- reaction SnOF(g) → SnO(g) + F(g): PBE0-D3(BJ)//ωB97X-D3(BJ) (remark: not checked against measurements) bond dissociation energy at 0 K 3.08 eV
- gas-phase dissociation SiMe3(NMe2) → SiMe2(NMe2) + CH3: CCSD(T)//ωB97X-D3(BJ) (remark: not checked against measurements) bond dissociation energy at 0 K 3.86 eV